Computed values

r2SCAN+rVV10 run on tetragonal Ti₃W₂ (P4₂/mnm, #136) finished: heat of formation = 0.11 eV/atom
strained cells' stresses (r2SCAN+rVV10) run on monoclinic CaSnCl₄ (C2/m, #12) finished: longitudinal modulus C_L as entered in AMSET = 30 GPa
r2SCAN with the gap of HSE06, with independent particles run on monoclinic ordered Sr₀.₇₅Ca₀.₂₅TiO₃ (C2, #5) finished: maximum principal long-wavelength index of refraction = 2.22, single-oscillator energy E_0 = 7.3 eV
DFT (r2SCAN) run on Ti2MoPb (Fm-3m) finished: net spin moment = 0.00 μB/atom
r2SCAN+rVV10 run on half-Heusler VRuSb finished: ρ_calc = 8.46 g/cm³, energy above the lowest-energy combination of other phases = 29 meV per atom, cohesive energy E_c = 5.11 eV/atom
r2SCAN+rVV10 run on h-BN (P63/mmc), (0001) surface finished: E_surf = 0.21 J m⁻²
B3LYP run on tetragonal silicon disulfide finished: calculated band gap = 4.82 eV
DFT (r2SCAN) run on rhombohedral Ni₃(O₂)₄ (R3̄, #148) finished: V/N = 9.1 Å³ per atom
hybrid DFT (HSE06) run on trigonal AlGeO₃ (P3̄1m, #162) finished: κ_L along a at room temperature (HSE06, BTE) = 56.18 W m⁻¹ K⁻¹, lattice contribution to the thermal conductivity along b at room temperature (Boltzmann transport, HSE06 hybrid functional) = 56.18 W m⁻¹ K⁻¹, phonon thermal conductivity along c at room temperature from Boltzmann transport calculations with the HSE06 hybrid functional = 29.79 W m⁻¹ K⁻¹, Λ_50 at room temperature (phonon BTE, HSE06) = 269.2 nm, average lattice thermal conductivity without isotope scattering at room temperature from the Boltzmann transport equation using HSE06 = 49.14 W m⁻¹ K⁻¹, four-phonon scattering fraction for heat-carrying phonons at room temperature (BTE, HSE06) = 2.4 %
r2SCAN+rVV10 run on orthorhombic Cu₂SiTe₂Se (Imm2, #44) finished: net spin moment = 0.00 μB/atom
G0W0 from r2SCAN run on monoclinic (C₆H₁₆O₂N₄)F₂ (P2₁/c, #14), gap: G0W0 finished: calculated minimum direct G0W0 band gap without excitonic effects = 7.08 eV
r2SCAN+rVV10 run on tetragonal NbV₃O₁₀ (P4̄m2, #115) finished: ρ_calc = 3.76 g/cm³, energy above the lowest-energy combination of other phases = 91 meV per atom, cohesive energy E_c = 6.08 eV/atom
DFT (r2SCAN) run on tetragonal Sc₃TiPd₄ (P4/mmm, #123) finished: spectral width of the hyperbolic region = 0.00 eV, chroma = 23, CIE L* = 69, a* = 15, CIE 1976 colour parameter b* = 17, lowest plasma energy ħω_p over all polarisations = 2.80 eV
Eliashberg theory (on r2SCAN's linear response, with PBEsol's spin-orbit correction) run on orthorhombic ScHf₅Si₄ (Amm2, #38), spin-orbit: if heavy finished: clean-limit coherence length (r2SCAN, with any SOC correction) = 253 nm, λ_ep⟨(ħω)²⟩ = 308 meV²
DFT (r2SCAN) run on orthorhombic YPtGe₂ (Immm, #71) finished: ρ_calc = 9.23 g/cm³, energy above the lowest-energy combination of other phases = -9 meV per atom, cohesive energy E_c = 5.33 eV/atom, DOS at the Fermi level = 0.27 per eV per atom
DFT-PBEsol run on Li11TiP5 (Cm) finished: calculated minimum direct band gap = 0.83 eV